DFT results

## one Cu atom adsorbed on two Pt monolayers grown pseudomorphically on Ru(0001)
r²SCAN+rVV10 results
remark: this method missed its lab check on metal adatoms; the added element's arrangement is assumed
atomic adsorption energy with respect to the isolated atom (negative means binding): -3.615 eV

## single Cu adatom on Cu(111) with the in-plane lattice compressed by 1.5% in both directions
DFT-PBEsol results
remark: the same calculation in r2SCAN+rVV10 missed its lab check on metal adatoms
atomic adsorption energy with respect to the isolated atom (negative means binding): -3.092 eV